Computed values

Calculations on an O interstitial (O_i) in wurtzite AlN [P63mc, #186] (total magnetic moment 0 μB for q = 0 and 1 μB for q = -1) with HSE06 (remark: one charge is never the lowest (negative U); one vibration describes it poorly; such values missed their lab check) yield a Huang–Rhys factor on the q = 0 potential energy surface, starting from the q = -1 structure of 67, an effective phonon frequency ħΩ for charge state 0 in the 0/-1 configuration coordinate diagram of 39 meV, an effective phonon frequency ħΩ for charge state -1 in the 0/-1 configuration coordinate diagram of 53 meV and a photoluminescence linewidth at 0 K for recombination of a valence-band hole with the defect in charge state -1 of 0.56 eV. Calculations on a Zn vacancy (V_Zn) in zinc-blende ZnSe [F-43m, #216] (μ_tot(q = 0) = 0 μB, μ_tot(q = -1) = 1 μB, q = -1 in a metastable atomic configuration) with HSE06 (remark: one vibration describes it poorly; from an extrapolated curve; such values missed their lab check) yield a Huang–Rhys factor on the q = 0 potential energy surface, starting from the q = -1 structure of 37.